First-principles data

| Crystal | Case | Theory | Remark | Result |
|---|---|---|---|---|
| amorphous indium gallium zinc oxide with an atomic ratio of In:Ga:Zn = 4:1:1 | O atom (bonded to 2 In and 1 Ga; to 3 In and 1 Ga without the defect; 2.66 Å from the defect) at an O vacancy with one H 3.6 Å away (charge -1; as H on metal; the missing O was bonded to 2 In, 1 Ga and 1 Zn; the metals nearest to the vacant site are Zn at 1.8 Å, In at 1.8 Å, Zn at 2.5 Å, In at 2.7 Å and In at 3.5 Å) | r2SCAN | such values missed their lab check; a learned potential made the glass; it may ionize in a larger cell; metals trap two of the electrons, and in HSE06 such forms are almost never as stable as charge +1 | ¹⁷O quadrupolar coupling constant C_Q 3.66 MHz; EFG tensor asymmetry 0.29 |
| amorphous indium gallium zinc oxide with an atomic ratio of In:Ga:Zn = 3:1:1 | O atom (bonded to 3 In and 1 Ga; 3.00 Å from the defect) at an O vacancy holding one H (charge +1; as H on metal; the missing O was bonded to 3 In; nearest metals In at 2.0 Å, In at 2.1 Å, In at 2.3 Å, Zn at 2.8 Å and Ga at 3.3 Å) | HSE06 on r2SCAN geometries | such values missed their lab check; a learned potential made the glass; includes a lasting rearrangement of the glass | ¹⁷O quadrupolar coupling constant C_Q -3.92 MHz |
| amorphous indium gallium zinc oxide with an atomic ratio of In:Ga:Zn = 2:3:1 | O atom (bonded to 2 In, 1 Ga and 1 Zn; 3.10 Å from the defect) at an O vacancy holding one H (charge +1; as H on metal; the missing O was bonded to 2 In and 2 Ga; nearest metals Ga at 1.9 Å, In at 2.3 Å, Ga at 2.5 Å, In at 2.8 Å and Ga at 3.6 Å) | HSE06 on r2SCAN geometries | such values missed their lab check; a learned potential made the glass | ¹⁷O quadrupolar coupling constant C_Q -2.34 MHz |
| Ga2O3 (amorphous) | O atom (bonded to 3 Ga; 2.77 Å from the defect) at interstitial H (charge +1; as a hydroxyl; nearest metals Ga at 2.3 Å, Ga at 2.6 Å, Ga at 2.7 Å, Ga at 2.7 Å and Ga at 2.9 Å) | HSE06 on r2SCAN geometries | such values missed their lab check; a learned potential made the glass | ¹⁷O quadrupolar coupling constant C_Q 5.26 MHz |